## a-InGaZnO₄ (cooling rate 3 K/ps), Ga atom (with a share of the trapped electrons; neighbours O at 1.87, 1.87 and 1.98 Å; nearest metal In at 2.60 Å; 1.51 Å from the defect) at an O vacancy holding one H (charge -1; as H on metal; the missing O was bonded to 2 In and 1 Ga; nearest metals Ga at 1.5 Å, In at 1.8 Å, In at 2.3 Å, Zn at 3.1 Å and Zn at 3.2 Å)
DFT-r2SCAN results
remark: such values missed their lab check; a learned potential made the glass; it may ionize in a larger cell; metals trap two of the electrons, and in HSE06 such forms are almost never as stable as charge +1; the sign means little, as η is near 1
quadrupole coupling C_Q of ⁷¹Ga: -21.2 MHz
field-gradient asymmetry η: 0.93

## clean Ru(0001), ordered monolayer of the thiol C11H22S (R-SH → RS* + ½ H2, R = undec-10-enyl), 3.97 molecules/nm², 1 per cell
r2SCAN+rVV10 on rev-vdW-DF2 geometries results
remark: this kind of calculation missed its lab check; such changes were mostly too negative
change in work function on coating: -2.03 eV

## triclinic hafnium zirconium oxide HfZrO₄ in P1̄, substitutional sodium impurity at the zirconium site, chemically ordered alloy
DFT-r2SCAN results
remark: this charge state isn't settled
Bader charge of the Na atom (defect charge +1): 0.86 e
Bader charge of the Na atom (defect charge -1): 0.87 e
Bader charge of the Na atom (defect charge -3): 0.87 e

## Ag on free-standing graphene with a quadruple vacancy formed by removing one C and its three nearest neighbours, at its final position after adsorption
r2SCAN+rVV10 results
Bader charge of Ag: 0.66 e
Hirshfeld moment of Ag: 0.00 μB
net spin moment: 0 μB
shortest Ag-C distance: 2.62 Å

## Pt(111) + 7.5 Br/nm² (adsorbed on the bare surface), reaction HBr(g) → Br(surface) + 1/2 H2(g), in-plane supercell area: 0.80 nm2
RPBE//r2SCAN+rVV10 results
remark: r2SCAN+rVV10 missed its lab check; a rebuilt layer, which a real surface needn't reach; r2SCAN+rVV10's magnetism here may be an artefact
mean reaction energy (from zero up to this coverage): -0.27 eV

## the reaction Ir(hfac)(CO)2* → Ir(hfac)(CO)* + CO* on Ir(211), hfac: hexafluoroacetylacetonate
r2SCAN+rVV10//rev-vdW-DF2 results
remark: the same calculation in rev-vdW-DF2 missed its lab check
activation barrier from the adsorbed reactant: 0.01 eV
energy of the transition state relative to the gas-phase reactant: -5.00 eV

## Ru(EtCp)2 adsorbed on bare NiAl(110), molecular adsorption, coverage 1.08 nm⁻²
r2SCAN+rVV10 results
remark: this method missed its lab check
adsorption energy (negative if bound): -0.95 eV

## α-quartz SiO2(0001) with 9.7 geminal silanols per nm², Al atom (bonded to 3 C, and to O of the surface) of intact adsorbed AlMe3, coverage 0.70 per nm²
r2SCAN on r2SCAN+rVV10 geometries results
Bader charge of Al (ground state): 2.31 e
Bader charge of Al (with the core hole, counting its charge): 2.40 e
adsorbate's gain of Bader electrons with the core hole (which overstates the charge transfer): 0.13

## intermediate in the aqueous cleavage of the Ge-O bond of Ge(OH)3-OSiH3 (a cluster model of SiGe's oxide) by HO2⁻ (keeping its O-O bond), 3 further explicit waters, etchant at 1 mol/L, associative path; at this point: adduct
ωB97M-V/SMD//B3LYP-D4 results
Ge-O Wiberg bond order (bond to the leaving group): 0.58
intrinsic atomic orbital charge on the central Ge: 1.71 e
intrinsic atomic orbital charge on the leaving O: -1.02 e

## amorphous 10:1:1 indium-gallium-zinc oxide, In atom (bonded to 4 O and 1 H; to 5 O without the defect; 1.98 Å from the defect) at an O vacancy holding one H (charge -1; as H on metal; the missing O was bonded to 3 In; nearest metals In at 2.1 Å, In at 2.2 Å, In at 2.3 Å, In at 2.6 Å and In at 3.6 Å)
DFT-r2SCAN results
remark: not checked against measurements; a learned potential made the glass; it may ionize in a larger cell; metals trap two of the electrons, and in HSE06 such forms are almost never as stable as charge +1; without the cell's charged background, about 0.2 eV higher per unit of positive charge; with the core hole its sign may differ
initial-state In 1s binding-energy shift (relative to its element's mean in the defect-free film): 0.42 eV
initial-state In 1s binding-energy shift (relative to the same atom without the defect): 0.69 eV

## amorphous In-Ga-Zn oxide (In:Ga:Zn = 1:1:2), O atom (neighbours In at 2.13 Å (which has 4 O), In at 2.28 Å (6 O), In at 2.31 Å (6 O), In at 2.35 Å (5 O); 2.76 Å from the defect) at an O vacancy (charge +1; the missing O was bonded to 2 In and 2 Zn; nearest metals Zn at 2.0 Å, In at 2.1 Å, In at 2.3 Å, Zn at 2.4 Å and In at 3.2 Å)
HSE06 on r2SCAN geometries results
remark: a learned potential made the glass; this form is never the stable one in HSE06
net s spin on the atom (in its PAW sphere): 0.007 electrons
net p spin on the atom (in its PAW sphere): 0.048 electrons

## Al-doped HfO2/SiO2 on Si(001), O atom (bonded to 1 Si at 1.64 Å and 2 Hf at 2.07 to 2.31 Å; 1.4 Å into the amorphous HfO2 from the SiO2/HfO2 interface nearest the channel's upper face) in a stack
DFT-HSE06 results
remark: one small model of the interface
intrinsic-atomic-orbital (IAO) charge of O (ground state): -0.86 e

## bare (100) face of TiN, reaction Ru(tmm)(CO)3 → Ru(tmm)(CO)2* + CO* (Ru(tmm)(CO)3 = tricarbonyl(trimethylenemethane)ruthenium) at a full inhibitor layer of pivalic acid (bound by tBuCOOH → C5H9O2* + ½ H2; 3.9 per nm²), supercell area 1.78 nm², p_gas = 10 Pa
transition-state theory on rev-vdW-DF2//r2SCAN+rVV10 results
remark: not checked against measurements; from a constrained structure, not a true saddle; its electronic state is in doubt; the reference layer relaxed to a lower form; with estimated vibrations
Arrhenius activation energy of the reaction from the adsorbed state (250 °C): 6.11 eV
log10 of the rate constant of the reaction from the adsorbed state in s⁻¹ (250 °C): -47.5

## β-Ga₂O₃(010) slab in vacuum (10 cation layers, bulk space group C2/m), Miller indices referred to a 12.2 × 3.0 × 5.8 Å cell, 7 HF adsorbed per 69 Å² surface cell on each side
r2SCAN on r2SCAN+rVV10 geometries results
remark: not checked against measurements
surface energy (mean of both faces, relative to the crystal and free HF at 0 K): -1.08 J/m²
energy relative to the bulk β (C2/m) phase and free HF at 0 K: -233.8 meV per cation
energy change from the bare film (per HF taken up, negative if favorable): -1.610 eV

## a vacancy of W in free-standing monolayer WS2 (2H) under 4% biaxial tension
DFT-HSE06 results
most stable charge with Fermi level in mid gap: 0.00 e
highest stable charge: 0.00 e
lowest stable charge: -1 e

## (Sc, V)-codoped t-ZrO₂ (P42/nmc) with dopants on 3.12% and 3.12% of cation sites, respectively, fully relaxed Zr₃₀ScVO₆₄ supercell, one special quasi-random structure
r2SCAN+rVV10 results
volume per cation site: 33.49 Å³

## Hf₀.₅Zr₀.₅O₂/SiO₂/Si(001), O atom (bonded to 2 Si at 1.62 Å with an angle of 146°; 2.5 Å into the amorphous SiO2 from the Si/SiO2 interface at the channel's upper face) in a stack
r2SCAN ΔSCF on HSE06 geometries results
remark: atoms' shifts narrowly missed their lab check; one small model of the interface
core-level O 1s binding-energy shift (relative to the mean line inside the amorphous SiO2 on the channel's upper face): -0.04 eV

## gas-phase reaction [WMe5]2 → 2 WMe5
ωB97M(2)//PBE0-D3(BJ) results
remark: not checked against measurements; far from the other functionals
dissociation enthalpy at 298 K: 77.2 kJ/mol

## cubic BN, interstitial sodium
DFT-HSE06 results
remark: the carriers may be the host's own; a lower state may be missing; this method missed its lab check on levels
emission width at 300 K (hole capture at charge 0): 0.90 eV

## Si(001)-(2×1):H surface, band of the twist of BH2 bonded to two Ge (one mode per cell) at the reacting site after the step BH3(g) + H* → BH2* + H2(g) (at a surface Ge atom next to Ge), slab model with a cell area of 2.4 nm²
DFT-PBEsol results
remark: not checked against measurements; the product may have lower forms
infrared intensity (per cell, field normal to the surface): 0.0 km/mol

## tetragonal molybdenum arsenide Mo₅As₄ in I4/m, r2SCAN lattice parameters and atomic positions
PBEsol + Boltzmann transport with a constant relaxation time results
remark: the same calculation in r2SCAN missed its lab check on Hall coefficients for a constant mean free path; a component's sign depends on the scattering that is assumed; so anisotropic that a polycrystal's value can lie far from the mean
ordinary weak-field Hall coefficient at 295 K (negative if electron-like) (field along a): -3.58 ×10⁻¹⁰ m³/C
ordinary weak-field Hall coefficient at 295 K (negative if electron-like) (field along c): -2.53 ×10⁻¹⁰ m³/C
ordinary weak-field Hall coefficient at 295 K (negative if electron-like) (averaged over directions): -3.23 ×10⁻¹⁰ m³/C

## added Cu atom in a-Ru₅₀Ta₅₀, geometry-optimized from the largest cavities, site average
DFT-r2SCAN results
remark: a learned potential made the glass
Bader charge of Cu (at the easiest hop's saddle): -0.45 e
Bader volume of Cu (at the easiest hop's saddle): 13.5 Å³
magnetic moment of Cu (at the easiest hop's saddle): 0.0 μB
distance from Cu to its nearest atom (at the easiest hop's saddle): 2.41 Å

## peracetic acid (PAA) oxidation of the Si–Si bond of the Si model cluster SiH₂(OH)–Si(SiH₃)₃ in aqueous solution, 3 addl. explicit H2O, 1 M etchant, alt. path (not lowest found), stepwise oxidation
ωB97M-V/C-PCM//B3LYP-D4 results
remark: this method missed its lab check
Gibbs energy barrier at 25 °C (largest rise from the reactants or any minimum reached first): 86.0 kJ/mol

## amorphous indium gallium oxide with an atomic In:Ga ratio of 1:5, O atom (bonded to 2 In and 1 Ga; to 2 In and 2 Ga without the defect; 3.13 Å from the defect) at interstitial H (charge -1; as H on metal; nearest metals Ga at 1.7 Å, Ga at 1.8 Å, Ga at 2.3 Å, Ga at 2.8 Å and In at 3.3 Å)
DFT-r2SCAN results
remark: such values missed their lab check; a learned potential made the glass; usually not the lowest form at this charge
quadrupole coupling C_Q of ¹⁷O: 4.29 MHz
field-gradient asymmetry η: 0.35